Relaxed structures from a DFT study of Ag on In's site in In2O3 (Ia-3)

They can include metastable forms and reference structures, such as a clean host or a free molecule. Learned potentials proposed many of the starting structures, and made any amorphous part.

A periodic cell (AgIn63O96), relaxed in HSE06:
160
Lattice="0 -10.157 -10.157 0 -10.157 10.157 -10.157 0 10.157" pbc="T T T"
In -2.21 -10.148 -7.603
In -0.021 -7.611 -7.254
O -0.976 -11.568 -6.415
O -1.477 -8.805 -5.996
In -2.543 -12.343 -5.072
In -0.013 -10.148 -5.067
O -1.41 -13.879 -4.11
O -3.808 -8.701 -4
O -4.101 -11.55 -3.731
O -0.916 -6.499 -3.727
O -1.357 -11.106 -3.649
In 0 -12.696 -2.887
In -2.195 -15.227 -2.541
In -2.901 -10.135 -2.542
In -2.156 -5.049 -2.546
In -0.012 -17.782 -2.19
In -5.089 -12.676 -2.2
O -3.732 -14.236 -1.435
O -6.431 -11.125 -1.401
O -1.369 -9.17 -1.414
O -0.967 -13.814 -1.347
O -4.13 -8.684 -1.34
O -0.96 -3.649 -1.339
O -1.414 -16.58 -0.971
O -3.665 -11.461 -0.971
O -1.403 -6.408 -0.961
In -2.542 -13.029 -0.008
In -7.623 -12.355 0.005
In -5.103 -10.164 0.015
In -0.002 -10.156 -0.003
In -2.511 -7.933 0.017
In -5.054 -5.071 0.015
In -2.534 -2.88 0.005
In -0.012 -0.006 0.013
O -3.655 -16.575 0.946
O -1.423 -11.495 0.96
O -6.506 -8.819 0.983
O -3.65 -6.416 0.983
O -1.428 -1.344 0.986
O -4.111 -13.805 1.324
O -0.961 -8.731 1.349
O -0.979 -18.895 1.37
O -1.344 -14.259 1.409
O -6.06 -11.581 1.359
O -8.819 -11.13 1.429
O -3.733 -9.178 1.389
O -6.424 -6.057 1.388
O -1.338 -4.105 1.429
O -4.097 -3.655 1.359
In 0 -12.696 2.189
In -5.078 -7.618 2.195
In 0 -2.539 2.209
In -2.882 -15.233 2.526
In -2.195 -10.151 2.531
In -7.287 -10.163 2.555
In -2.87 -5.072 2.555
In -5.074 -12.695 2.884
In -5.083 -2.54 2.884
O -3.741 -11.103 3.649
O -6.416 -4.132 3.649
O -4.113 -16.648 3.697
O -1.34 -16.199 3.653
O -6.411 -14.279 3.679
O -9.182 -13.824 3.742
O -0.975 -11.57 3.718
O -8.836 -9.186 3.665
O -6.058 -8.735 3.733
O -4.099 -6.5 3.733
O -1.322 -6.049 3.665
O -3.746 -0.956 3.678
O -3.644 -13.861 4.067
O -6.503 -11.506 4.115
O -1.428 -8.807 4.101
O -8.729 -6.428 4.101
O -3.654 -3.729 4.115
In -2.565 -17.38 5.105
In -10.144 -15.244 5.09
In -5.036 -15.234 5.082
In -7.614 -13.05 5.085
In -2.534 -12.347 5.068
In -5.08 -10.157 5.079
In -0.011 -10.156 5.075
In -7.622 -7.962 5.083
In -2.535 -7.273 5.083
In -10.146 -5.079 5.075
In -5.077 -5.078 5.079
In -7.623 -2.889 5.068
O -1.375 -13.859 6.03
O -8.747 -11.514 6.047
O -3.661 -8.811 6.048
O -6.495 -6.424 6.047
O -6.35 -16.691 6.156
O -6.575 -19.543 6.361
O -3.582 -16.006 6.361
O -6.056 -13.842 6.426
O -4.117 -11.59 6.414
O -9.179 -8.748 6.43
O -0.977 -6.488 6.429
O -6.04 -3.645 6.414
O -8.8 -14.286 6.508
O -1.362 -11.115 6.495
O -6.424 -9.19 6.499
O -3.733 -6.045 6.499
O -8.794 -4.121 6.495
In 0 -12.696 7.261
In -5.078 -7.618 7.27
Ag -5.078 -17.774 7.437
In -7.256 -15.258 7.615
In -7.962 -10.165 7.616
In -2.891 -10.16 7.616
In -7.266 -5.076 7.616
In -5.068 -12.717 7.957
In -10.145 -7.61 7.967
O -8.788 -16.222 8.743
O -6.425 -11.156 8.722
O -6.026 -16.708 8.816
O -3.726 -14.267 8.757
O -9.189 -11.578 8.809
O -1.357 -9.192 8.756
O -4.115 -8.742 8.807
O -6.042 -6.493 8.806
O -8.8 -6.043 8.755
O -9.196 -1.429 8.818
O -8.754 -18.985 9.196
O -6.492 -13.931 9.186
O -3.658 -11.507 9.18
O -8.743 -8.812 9.186
O -6.499 -3.728 9.18
In -7.615 -12.364 10.149
In -5.081 -10.165 10.146
In -5.076 -5.07 10.146
In -7.646 -17.46 10.174
In -10.155 -15.237 10.154
In -2.543 -7.966 10.157
In -7.614 -7.269 10.157
In -10.144 -5.073 10.17
O -8.734 -13.897 11.117
O -6.501 -8.818 11.104
O -8.729 -3.735 11.143
O -9.196 -16.661 11.505
O -6.046 -11.587 11.481
O -9.178 -6.498 11.527
O -8.813 -11.133 11.566
O -3.737 -9.192 11.566
O -6.42 -6.044 11.566
In -5.078 -7.618 12.335
In -7.962 -15.242 12.688
In -7.275 -10.159 12.683
In -7.947 -5.087 12.711
In -10.136 -7.624 13.06
O -8.817 -9.193 13.81
O -9.182 -13.822 13.875
O -6.044 -8.744 13.854
O -6.513 -11.531 14.224
O -8.68 -6.43 14.317
In -5.121 -10.158 15.239
In -7.591 -8.011 15.262
O -8.782 -11.533 16.186
O -9.241 -8.737 16.587
In -8.001 -10.187 17.767

A periodic cell (AgIn63O96, charge +2), relaxed in HSE06:
160
Lattice="0 -10.157 -10.157 0 -10.157 10.157 -10.157 0 10.157" pbc="T T T"
In -2.196 -10.169 -7.6
O -0.974 -11.578 -6.474
O -1.403 -8.805 -6.113
In -2.548 -12.36 -5.076
In 0 -5.079 -5.078
O -1.418 -13.89 -4.111
O -3.646 -8.816 -4.125
O -4.111 -11.575 -3.733
O -1.346 -11.128 -3.686
O -0.968 -6.506 -3.744
In -2.196 -5.095 -2.551
In -2.204 -15.233 -2.548
In -2.881 -10.155 -2.546
In -0.013 -17.757 -2.196
In -5.076 -12.705 -2.204
O -3.733 -14.268 -1.418
O -6.474 -11.131 -1.421
O -1.344 -9.187 -1.424
O -4.109 -8.739 -1.352
O -0.953 -3.65 -1.354
O -0.971 -13.843 -1.346
O -1.421 -16.631 -0.974
O -3.686 -11.503 -0.971
O -1.415 -6.412 -0.972
In -0.01 -15.238 0.01
In -2.546 -13.038 0.002
In -7.6 -12.353 -0.012
In 0 -10.157 0
In -5.081 -10.147 -0.01
In -2.536 -7.96 -0.004
In -5.079 -5.078 0
In -2.544 -2.905 -0.043
Ag 0 0 0
O -1.301 -1.279 0.864
O -3.652 -16.581 0.978
O -1.425 -11.502 0.97
O -6.507 -8.803 0.953
O -3.651 -6.413 0.968
O -0.864 -19.013 1.28
O -4.125 -13.803 1.341
O -8.877 -11.02 1.3
O -0.97 -8.732 1.345
O -4.098 -3.645 1.333
O -1.352 -14.266 1.418
O -6.114 -11.56 1.352
O -3.744 -9.186 1.415
O -6.425 -6.043 1.434
O -1.352 -4.043 1.402
In -0.004 -12.693 2.197
In -5.062 -7.606 2.196
In -2.886 -15.226 2.544
In -2.197 -10.153 2.536
In -7.252 -10.114 2.543
In -2.884 -5.065 2.538
In -5.092 -12.695 2.884
In -10.115 -7.613 2.904
In -0.002 -7.611 2.881
In -5.088 -2.544 2.886
O -1.333 -16.215 3.645
O -8.803 -9.204 3.65
O -1.341 -6.032 3.646
O -4.104 -16.653 3.733
O -6.424 -14.261 3.661
O -9.179 -13.809 3.733
O -0.972 -11.571 3.744
O -3.744 -11.125 3.651
O -6.043 -8.723 3.732
O -4.102 -6.493 3.734
O -6.423 -4.102 3.664
O -3.733 -0.978 3.652
O -3.664 -13.891 4.103
O -6.512 -11.49 4.098
O -1.418 -8.805 4.109
O -8.724 -6.425 4.114
O -3.661 -3.733 4.104
In -2.538 -17.43 5.066
In -5.078 -15.235 5.079
In -7.613 -13.043 5.088
In -2.551 -12.353 5.062
In -10.147 -10.167 5.076
In -5.079 -10.157 5.078
In -0.01 -10.147 5.081
In -7.606 -7.961 5.095
In -2.544 -7.271 5.069
In -5.079 -5.079 5.078
In 0 -5.079 5.078
In -7.619 -2.884 5.091
In -5.079 0 5.078
O -1.433 -13.889 6.043
O -8.739 -11.509 6.048
O -6.496 -16.581 6.053
O -3.645 -8.824 6.059
O -6.493 -6.423 6.054
O -6.055 -13.821 6.423
O -4.115 -11.591 6.425
O -9.185 -8.743 6.413
O -0.978 -6.505 6.424
O -6.053 -3.661 6.424
O -6.424 -19.336 6.505
O -3.734 -16.212 6.493
O -8.816 -14.282 6.511
O -1.354 -11.11 6.507
O -6.413 -9.189 6.506
O -3.733 -6.053 6.496
O -8.824 -4.099 6.512
In -5.069 -17.77 7.271
In -10.155 -12.703 7.276
In -0.043 -12.701 7.253
In -5.065 -7.619 7.273
In -7.273 -15.249 7.619
In -7.96 -10.161 7.621
In -2.905 -10.2 7.614
In -7.271 -5.088 7.613
In -5.095 -12.708 7.961
In -10.153 -7.621 7.96
O -3.732 -14.271 8.723
O -6.413 -11.128 8.742
O -8.805 -6.048 8.739
O -6.059 -16.669 8.823
O -8.805 -16.271 8.754
O -9.187 -11.582 8.812
O -4.044 -8.754 8.805
O -6.032 -6.511 8.816
O -1.28 -9.294 8.857
O -9.293 -1.301 8.877
O -6.506 -13.901 9.189
O -3.65 -11.511 9.204
O -8.732 -8.812 9.187
O -6.505 -3.733 9.179
O -8.856 -19.035 9.293
In -10.147 -5.076 10.147
In -7.614 -17.409 10.2
In -7.621 -12.354 10.161
In -5.076 -10.167 10.167
In -2.557 -7.961 10.169
In -7.611 -7.276 10.155
In -5.079 -5.079 10.157
O -8.742 -13.902 11.129
O -6.471 -8.811 11.128
O -8.736 -3.683 11.131
O -9.204 -16.664 11.511
O -6.048 -11.575 11.509
O -9.186 -6.471 11.503
O -8.813 -11.127 11.581
O -3.683 -9.183 11.578
O -6.424 -6.046 11.575
In -5.081 -7.609 12.36
In -10.144 -2.557 12.353
In -7.961 -15.219 12.708
In -7.276 -10.159 12.703
In -7.953 -5.081 12.705
O -8.811 -9.186 13.843
O -9.189 -13.808 13.901
O -6.046 -8.739 13.89
O -6.511 -11.498 14.282
O -8.739 -6.424 14.268
In -7.609 -7.954 15.232
O -8.754 -11.509 16.27
O -9.183 -8.736 16.631
In -7.961 -10.145 17.757

A periodic cell (AgIn63O96, charge +1, net moment 1 μB), relaxed in HSE06:
160
Lattice="0 -10.157 -10.157 0 -10.157 10.157 -10.157 0 10.157" pbc="T T T"
In -2.199 -10.19 -7.604
O -0.968 -11.588 -6.417
O -1.41 -8.81 -6.103
In -2.546 -12.362 -5.067
In 0.001 -5.079 -5.079
O -1.419 -13.896 -4.103
O -3.645 -8.814 -4.121
O -4.113 -11.577 -3.729
O -1.346 -11.129 -3.66
O -0.968 -6.504 -3.746
In -2.196 -15.24 -2.539
In -2.887 -10.157 -2.54
In -2.194 -5.085 -2.549
In -5.082 -12.703 -2.197
In 0 -7.622 -2.198
O -3.735 -14.269 -1.419
O -6.46 -11.137 -1.426
O -1.347 -9.188 -1.422
O -4.116 -8.74 -1.352
O -0.975 -13.828 -1.342
O -0.956 -3.65 -1.348
O -1.41 -16.618 -0.972
O -3.682 -11.503 -0.965
O -1.42 -6.42 -0.98
In -0.003 -15.23 0.007
In -2.545 -13.037 0.001
In -7.626 -12.345 -0.016
In -5.092 -10.151 -0.008
In 0.001 -10.157 -0.001
In -2.541 -7.964 -0.006
In -5.078 -5.079 -0.001
In -2.551 -2.909 -0.013
Ag 0.001 0 -0.001
O -3.644 -16.58 0.971
O -1.421 -11.501 0.97
O -6.502 -8.807 0.967
O -3.659 -6.427 0.968
O -1.449 -1.382 1.001
O -0.887 -19.009 1.291
O -4.121 -13.804 1.341
O -6.114 -11.569 1.347
O -8.895 -11.051 1.328
O -0.972 -8.732 1.341
O -4.111 -3.664 1.346
O -1.348 -14.262 1.42
O -3.743 -9.194 1.413
O -6.425 -6.045 1.427
O -1.349 -4.122 1.409
In 0.001 -12.693 2.197
In -5.071 -7.617 2.196
In -0.025 -2.561 2.193
In -2.884 -15.228 2.54
In -2.197 -10.154 2.534
In -7.275 -10.128 2.533
In -2.888 -5.085 2.542
In -5.093 -12.692 2.88
In -10.126 -7.627 2.887
In 0 -7.614 2.879
In -5.085 -2.548 2.89
O -1.334 -16.216 3.642
O -3.743 -11.127 3.649
O -4.105 -16.651 3.73
O -6.426 -14.259 3.656
O -9.187 -13.811 3.725
O -0.97 -11.574 3.74
O -8.808 -9.201 3.655
O -6.048 -8.731 3.736
O -4.106 -6.504 3.737
O -1.343 -6.047 3.66
O -6.425 -4.108 3.667
O -3.74 -0.982 3.664
O -3.662 -13.889 4.101
O -6.512 -11.491 4.097
O -1.42 -8.812 4.103
O -8.729 -6.428 4.111
O -3.659 -3.74 4.11
In -2.536 -17.431 5.063
In -5.078 -15.232 5.075
In -7.62 -13.038 5.077
In -2.547 -12.351 5.066
In -10.155 -10.166 5.081
In -5.078 -10.157 5.078
In 0 -10.149 5.074
In -7.609 -7.963 5.09
In -2.536 -7.277 5.078
In -5.078 -5.083 5.08
In 0.001 -5.079 5.078
In -7.62 -2.884 5.092
In -5.078 0 5.078
O -6.497 -16.575 6.045
O -1.427 -13.886 6.045
O -8.736 -11.503 6.052
O -3.644 -8.824 6.059
O -6.494 -6.425 6.055
O -6.05 -13.811 6.419
O -4.108 -11.584 6.42
O -9.186 -8.741 6.416
O -0.969 -6.503 6.43
O -6.051 -3.663 6.425
O -6.416 -19.333 6.491
O -3.731 -16.206 6.489
O -8.813 -14.268 6.495
O -1.348 -11.114 6.501
O -6.413 -9.188 6.507
O -3.73 -6.055 6.499
O -8.822 -4.099 6.513
In -5.071 -17.767 7.265
In -10.156 -12.701 7.276
In -0.029 -12.688 7.269
In -5.063 -7.622 7.275
In -7.268 -15.23 7.614
In -7.959 -10.16 7.621
In -2.881 -10.187 7.623
In -7.272 -5.086 7.615
In -10.131 -17.754 7.962
In -5.085 -12.698 7.96
O -8.806 -16.193 8.747
O -3.731 -14.269 8.729
O -6.413 -11.121 8.743
O -8.808 -6.053 8.736
O -6.045 -16.65 8.81
O -9.184 -11.582 8.814
O -1.261 -9.263 8.828
O -4.042 -8.745 8.808
O -6.035 -6.51 8.815
O -9.269 -1.305 8.865
O -8.707 -18.933 9.154
O -6.497 -13.888 9.187
O -3.654 -11.508 9.188
O -8.735 -8.814 9.186
O -6.512 -3.735 9.184
In -10.153 -5.085 10.149
In -7.605 -17.406 10.169
In -7.615 -12.351 10.161
In -5.064 -10.163 10.164
In -2.53 -7.97 10.171
In -7.611 -7.278 10.154
In -5.078 -5.079 10.156
O -8.736 -13.894 11.135
O -6.474 -8.812 11.12
O -8.746 -3.696 11.127
O -9.199 -16.665 11.504
O -6.04 -11.575 11.507
O -9.18 -6.487 11.498
O -8.809 -11.127 11.577
O -3.696 -9.178 11.582
O -6.42 -6.046 11.574
In -5.074 -7.611 12.352
In -7.962 -15.229 12.705
In -7.269 -10.157 12.696
In -7.96 -5.075 12.694
O -8.809 -9.186 13.816
O -9.188 -13.811 13.901
O -6.043 -8.737 13.884
O -6.511 -11.5 14.276
O -8.736 -6.419 14.259
In -7.61 -7.953 15.222
O -8.746 -11.505 16.258
O -9.188 -8.726 16.573
In -7.957 -10.124 17.76

A periodic cell (AgIn63O96, charge +1, net moment 1 μB), relaxed in HSE06:
160
Lattice="0 -10.157 -10.157 0 -10.157 10.157 -10.157 0 10.157" pbc="T T T"
In -2.207 -10.153 -7.608
In -0.01 -7.615 -7.262
O -0.975 -11.57 -6.415
O -1.471 -8.814 -6.002
In -2.539 -12.35 -5.078
In -0.006 -10.153 -5.07
O -1.41 -13.882 -4.106
O -3.804 -8.704 -4.051
O -4.109 -11.541 -3.734
O -1.359 -11.11 -3.654
O -0.963 -6.496 -3.73
In 0 -12.697 -2.883
In -2.196 -15.231 -2.539
In -2.893 -10.155 -2.538
In -2.154 -5.057 -2.517
In -0.01 -17.782 -2.193
In -5.09 -12.685 -2.201
O -3.732 -14.239 -1.428
O -6.434 -11.125 -1.413
O -1.375 -9.171 -1.416
O -4.138 -8.678 -1.41
O -0.967 -13.816 -1.346
O -0.957 -3.649 -1.331
O -1.412 -16.58 -0.97
O -3.669 -11.463 -0.973
O -1.398 -6.412 -0.961
In -5.077 -15.229 -0.005
In -2.54 -13.03 -0.007
In -7.624 -12.358 0.009
In -5.108 -10.164 0.002
In -0.001 -10.157 -0.003
In -2.512 -7.937 0.008
In -5.048 -5.072 0.002
In -2.532 -2.877 0.009
In -0.016 -0.006 0.017
O -3.656 -16.575 0.964
O -1.424 -11.497 0.961
O -6.503 -8.815 0.968
O -3.653 -6.421 0.967
O -1.428 -1.343 0.987
O -4.108 -13.806 1.336
O -0.965 -8.733 1.347
O -0.981 -18.893 1.368
O -1.341 -14.26 1.413
O -6.059 -11.577 1.351
O -8.819 -11.129 1.429
O -3.733 -9.181 1.36
O -6.423 -6.055 1.36
O -1.337 -4.107 1.429
O -4.097 -3.659 1.351
In 0 -12.697 2.19
In -5.078 -7.618 2.184
In 0.001 -2.54 2.21
In -2.878 -15.231 2.522
In -2.196 -10.154 2.527
In -7.285 -10.161 2.55
In -2.871 -5.075 2.55
In -5.074 -12.69 2.881
In -5.082 -2.546 2.881
O -3.738 -11.111 3.645
O -6.419 -4.124 3.644
O -4.104 -16.647 3.728
O -1.342 -16.201 3.657
O -6.412 -14.273 3.672
O -9.182 -13.823 3.742
O -0.974 -11.576 3.725
O -8.831 -9.184 3.664
O -6.055 -8.735 3.723
O -4.101 -6.501 3.723
O -1.325 -6.052 3.664
O -3.744 -0.962 3.672
O -3.643 -13.88 4.094
O -6.5 -11.505 4.113
O -1.423 -8.813 4.103
O -8.733 -6.423 4.103
O -3.656 -3.731 4.113
In -2.543 -17.394 5.08
In -10.151 -15.24 5.087
In -5.047 -15.221 5.064
In -7.618 -13.043 5.079
In -2.534 -12.344 5.073
In -5.08 -10.154 5.077
In -0.008 -10.162 5.075
In -7.619 -7.96 5.081
In -2.537 -7.276 5.081
In -10.149 -5.075 5.075
In -5.077 -5.082 5.077
In -7.623 -2.893 5.073
O -1.41 -13.885 6.048
O -3.66 -8.814 6.049
O -6.496 -6.422 6.048
O -6.352 -16.689 6.106
O -8.746 -11.511 6.051
O -6.047 -13.853 6.423
O -4.113 -11.588 6.413
O -9.187 -8.739 6.427
O -0.969 -6.497 6.427
O -6.044 -3.649 6.413
O -6.479 -19.422 6.479
O -3.678 -16.128 6.48
O -8.797 -14.283 6.504
O -1.349 -11.124 6.499
O -6.426 -9.189 6.497
O -3.731 -6.048 6.496
O -8.808 -4.113 6.499
Ag -5.078 -17.775 7.334
In 0 -12.697 7.27
In -5.078 -7.618 7.273
In -7.263 -15.239 7.619
In -7.961 -10.162 7.618
In -2.888 -10.159 7.618
In -7.268 -5.078 7.618
In -5.067 -12.708 7.956
In -10.146 -7.612 7.964
O -6.018 -16.715 8.747
O -8.781 -16.221 8.741
O -3.722 -14.268 8.744
O -6.424 -11.154 8.729
O -1.352 -9.19 8.748
O -8.805 -6.046 8.748
O -9.189 -11.577 8.81
O -4.113 -8.741 8.812
O -6.044 -6.495 8.812
O -9.199 -1.43 8.825
O -8.758 -18.981 9.196
O -6.487 -13.93 9.184
O -3.658 -11.507 9.182
O -8.744 -8.813 9.187
O -6.499 -3.729 9.182
In -7.645 -17.457 10.165
In -10.155 -15.236 10.154
In -7.616 -12.363 10.15
In -5.079 -10.164 10.152
In -2.543 -7.963 10.158
In -7.613 -7.273 10.158
In -10.139 -5.073 10.174
O -8.732 -13.897 11.118
O -6.501 -8.818 11.121
O -8.728 -3.736 11.144
O -9.191 -16.66 11.504
O -6.049 -11.588 11.492
O -9.176 -6.501 11.525
O -8.816 -11.134 11.569
O -3.741 -9.188 11.577
O -6.416 -6.049 11.577
In -5.078 -7.618 12.347
In -7.96 -15.239 12.684
In -7.279 -10.162 12.679
In -7.949 -5.083 12.706
In -10.146 -7.622 13.053
O -8.815 -9.192 13.814
O -9.183 -13.817 13.883
O -6.052 -8.746 13.884
O -6.513 -11.513 14.251
O -8.685 -6.422 14.313
In -5.11 -10.172 15.222
In -7.613 -8 15.237
O -8.747 -11.509 16.204
O -9.195 -8.741 16.583
In -8.002 -10.179 17.795

A periodic cell (AgIn63O96), relaxed in HSE06:
160
Lattice="0 -10.157 -10.157 0 -10.157 10.157 -10.157 0 10.157" pbc="T T T"
In -2.208 -10.211 -7.599
O -0.955 -11.591 -6.351
O -1.416 -8.81 -6.091
In -2.542 -12.363 -5.053
In -0.005 -10.161 -5.063
In 0.001 -5.079 -5.079
O -1.42 -13.901 -4.092
O -3.643 -8.811 -4.114
O -4.114 -11.58 -3.719
O -0.968 -6.501 -3.748
O -1.346 -11.129 -3.628
In -2.186 -15.249 -2.526
In -2.896 -10.159 -2.532
In -2.193 -5.077 -2.549
In -5.088 -12.704 -2.188
In -0.006 -7.624 -2.2
O -3.737 -14.271 -1.418
O -6.451 -11.145 -1.431
O -1.351 -9.189 -1.418
O -4.128 -8.741 -1.352
O -0.983 -13.812 -1.335
O -0.957 -3.649 -1.346
O -1.393 -16.609 -0.966
O -3.684 -11.502 -0.954
O -1.428 -6.429 -0.992
In -2.546 -13.034 0.002
In -7.655 -12.339 -0.018
In -5.109 -10.154 -0.007
In 0.001 -10.157 -0.001
In -2.549 -7.969 -0.008
In -5.078 -5.079 -0.001
In 0 -5.096 -0.013
In -2.567 -2.924 0.015
Ag 0 0 -0.001
O -3.636 -16.577 0.966
O -1.417 -11.499 0.97
O -6.505 -8.812 0.981
O -3.67 -6.446 0.969
O -1.617 -1.509 1.166
O -0.904 -19.021 1.303
O -4.12 -13.803 1.342
O -6.125 -11.578 1.344
O -8.922 -11.075 1.349
O -0.976 -8.731 1.336
O -1.347 -14.254 1.425
O -3.746 -9.205 1.41
O -6.427 -6.049 1.423
O -1.349 -4.215 1.403
O -4.136 -3.698 1.362
In -5.08 -7.628 2.197
In -0.08 -2.567 2.193
In -2.883 -15.228 2.539
In -2.2 -10.155 2.531
In -7.302 -10.14 2.524
In -2.893 -5.107 2.546
In -5.098 -12.69 2.877
In -10.137 -7.639 2.874
In 0 -7.615 2.875
In -5.078 -2.551 2.896
O -1.335 -16.214 3.64
O -3.745 -11.129 3.647
O -4.107 -16.648 3.728
O -6.432 -14.256 3.651
O -9.201 -13.812 3.715
O -0.971 -11.577 3.735
O -8.811 -9.197 3.663
O -6.053 -8.738 3.74
O -4.108 -6.516 3.742
O -1.345 -6.061 3.677
O -6.426 -4.115 3.671
O -3.752 -0.984 3.689
O -3.664 -13.887 4.1
O -6.516 -11.489 4.095
O -1.426 -8.819 4.094
O -8.733 -6.431 4.111
O -3.654 -3.746 4.118
In -2.536 -17.43 5.063
In -5.082 -15.228 5.072
In -7.631 -13.032 5.066
In -2.546 -12.35 5.069
In -5.078 -10.157 5.078
In -7.61 -7.964 5.087
In -2.525 -7.283 5.09
In -5.073 -5.086 5.084
In 0.001 -5.079 5.078
In -7.62 -2.884 5.093
In -5.078 0 5.078
O -6.502 -16.569 6.038
O -1.422 -13.884 6.045
O -8.73 -11.496 6.061
O -3.64 -8.825 6.061
O -6.492 -6.428 6.056
O -6.047 -13.799 6.413
O -4.102 -11.577 6.415
O -9.185 -8.737 6.421
O -0.954 -6.502 6.441
O -6.049 -3.666 6.427
O -6.404 -19.331 6.467
O -3.73 -16.2 6.484
O -8.811 -14.254 6.479
O -1.344 -11.118 6.493
O -6.411 -9.186 6.509
O -3.723 -6.058 6.505
O -8.821 -4.1 6.516
In -5.078 -17.764 7.26
In -10.155 -12.7 7.281
In -0.019 -12.676 7.282
In -5.058 -7.625 7.279
In -7.263 -15.208 7.61
In -7.956 -10.159 7.624
In -2.854 -10.175 7.631
In -7.273 -5.086 7.617
In -10.075 -17.748 7.962
In -5.076 -12.686 7.958
O -3.729 -14.266 8.733
O -6.41 -11.11 8.746
O -8.809 -6.061 8.73
O -6.02 -16.617 8.794
O -8.807 -16.099 8.752
O -9.179 -11.584 8.819
O -1.234 -9.239 8.807
O -4.031 -8.737 8.812
O -6.036 -6.512 8.814
O -9.251 -1.294 8.852
O -8.538 -18.806 8.99
O -6.486 -13.869 9.187
O -3.65 -11.503 9.174
O -8.739 -8.816 9.185
O -6.52 -3.738 9.19
In -7.589 -17.39 10.141
In -10.155 -15.218 10.168
In -7.606 -12.346 10.164
In -5.046 -10.161 10.163
In -2.501 -7.976 10.174
In -7.61 -7.281 10.153
In -5.078 -5.079 10.156
O -8.728 -13.885 11.148
O -6.472 -8.813 11.11
O -8.763 -3.706 11.121
O -9.198 -16.666 11.502
O -6.028 -11.574 11.508
O -9.173 -6.503 11.49
O -8.805 -11.126 11.574
O -3.705 -9.169 11.587
O -6.418 -6.043 11.573
In -5.068 -7.611 12.344
In -10.15 -12.691 12.355
In -7.963 -15.238 12.705
In -7.26 -10.156 12.688
In -7.97 -5.066 12.682
O -8.809 -9.186 13.783
O -9.188 -13.813 13.903
O -6.042 -8.735 13.874
O -8.736 -6.413 14.248
O -6.513 -11.504 14.27
In -10.15 -10.153 15.219
In -7.614 -7.952 15.209
O -8.739 -11.505 16.246
O -9.201 -8.724 16.507
In -7.948 -10.104 17.754
